First-principles data

With DFT (r2SCAN), we obtain for the terbium platinum gallium silicide Tb2PtGa4Si2 (I4/mmm) a density of 8.18 g/cm³, an energy above competing phases of 98 meV/atom and a states at Fermi level of 0.37 per eV per atom.
Calculations on Rb2Ta15O32 (R-3) with DFT (r2SCAN) yield a plasma frequency along a of 0.47 eV, a plasma frequency along b of 0.47 eV and a plasma frequency along c of 0.05 eV.
With r2SCAN, for the best-conducting or the mean polarisation, we obtain for the thulium nickel germanide TmNiGe (Pnma) (remark: above a zero of ε1 at 1.29 eV that is too damped to count) an energy of the lowest plasmon for the best-conducting or the mean polarisation of 16.45 eV.
With TASK, we obtain for NbIBr2Cl (Immm) a calculated excess of the least direct gap over the band gap in TASK of 0.00 eV.
Calculations on the zinc tantalum oxide Zn3Ta2O8 (C2/c) with DFT (r2SCAN) (remark: without LO-TO splitting) yield a highest zone-center phonon of 823 cm-1.
With DFT (r2SCAN), we obtain for the (0 1 1) face of rubidium strontium bismuth oxide RbSr2BiO5 (Immm) an ionization potential of 3.9 eV.
Calculations on YMn2PN (Cmcm) with DFT (r2SCAN) yield a shear modulus of 85 GPa and a Young's modulus of 204 GPa.
Calculations on the (10-10) surface of RaGe4O9 (P321) with DFT (r2SCAN) yield a surface energy of 1.2 J/m2.
Calculations on ZrNb2C3 (Immm) with DFT (r2SCAN) yield a redness a* less yellowness b* of 7.7.
With rev-vdW-DF2, we obtain for the yttrium zinc germanide YZnGe (P63/mmc) a formation energy of -0.7 eV/atom.
With DFT (r2SCAN), we obtain for La4Bi2O (I4/mmm) a mean ε2 of the transitions between bands from 800 to 2500 nm of 21.7, a mean absorption of a small sphere in water from 700 to 1350 nm of 10.5 μm² per μm³ and a mean absorption of a small sphere in water from 400 to 700 nm of 14.4 μm² per μm³.
Calculations on Li2Cu3Ge (R-3m) with DFT (r2SCAN) yield a shear modulus of 42 GPa and a Young's modulus of 108 GPa.